Computed values

amorphous ZrTiNbOx (Zr:Ti:Nb = 50:30:20) / r2SCAN with HSE06's shift (remark: a learned potential made the glass) / computed Tauc gap 4.27 eV / refractive index at 633 nm 2.293
amorphous Ge–Te–S (35 at.% Ge, 50 at.% Te and 15 at.% S) / DFT (r2SCAN) (remark: a learned potential made the glass) / static dielectric constant 21.7
amorphous SiBPOx (Si:B:P = 65:18:17) / r2SCAN+rVV10 (remark: a learned potential made the glass) / density 2.187 g/cm³ / Young's modulus 56.8 GPa / mean coordination of the cations 3.85 / mean bond length 1.572 Å / formation energy -2.75 eV/atom
amorphous ZrPbOx (Zr:Pb = 51:49) / r2SCAN+rVV10 (remark: a learned potential made the glass) / density 6.689 g/cm³ / Young's modulus 55.4 GPa / mean coordination of the cations 5.22 / mean bond length 2.221 Å / formation energy -2.66 eV/atom